Computed values

According to HISS, germanium dangling bond with two Ge neighbors and one O neighbor, near the interface between Ge(001) and Al₂O₃ (0.3 Å into the Ge from interface 2, the lower (001) face of Ge against Al2O3, total charge +1, reaction: among the atoms of Ge-H + H in a bond of the channel, a step that breaks Ge-H, Ge-H, Ge-H and O-Al and forms Ge-H, Ge-Ge and O-H) (remark: one path at one site in one model; not checked against measurements) has an energy of the initial state relative to the neutral dangling bond alone, H2 in the gas and a hole at the valence edge of Ge of 0.36 eV and an energy of the final state relative to the neutral dangling bond alone, H2 in the gas and a hole at the valence edge of Ge of -2.02 eV. According to HSE06, V_O containing one H in amorphous In_3Ga_1Zn_1O_x (n = 20 electron-trap sites, EF = E_CBM) (remark: a learned potential made the glass; not checked against measurements) has a share of sites whose stable charge is +1 of 100 %.